1. MoSi₂ in I4/mmm, no. 139, cleavage fracture on a (001) plane decorated with Al_Si substitutional defects, C11b structure, 2.44 Al per nm² or 1 per 4 primitive cells of the plane, neutral cell, cut between atomic planes 1.33 Å apart, with Si outermost on both sides, with Al in the crystal before cleaving: r²SCAN Bader charge on Al 1.88 e, shortest Al-Si interatomic distance 2.593 Å, dilation normal to the plane of the sheet 0.05 Å
2. TiSi in Pnma, Al on Si's site: r²SCAN Bader charge on Al 0.28 e, local magnetic moment on Al 0 Bohr magnetons, relaxation volume ΔV_rel 3.9 Å3, shortest Al-Si interatomic distance 2.42 Å, shortest Al-Ti interatomic distance 2.60 Å
3. bare Al(111) slab, surface Al atom (bonded to 9 Al, and to F of the adsorbate; 0.2 Å above the adsorbate-free surface's top heavy atom) beside reacted hexafluorobutadiene (split into 2 × F (on Al) and C4F4 (on Al)), θ = 0.91 nm⁻²: r2SCAN on r2SCAN+rVV10 geometries (remark: other products may be lower) Bader effective charge of aluminum in the ground state 0.92 e, Bader charge on core-ionised Al, counting the hole's positive charge -0.41 e
4. AlN, complex of substitutional Li on the Al site and substitutional S on the N site (Li_Al–S_N), in the q = -1 charge state: r²SCAN Al Bader charge (mean of 2 atoms, 3.7 Å from defect centre) 2.40 e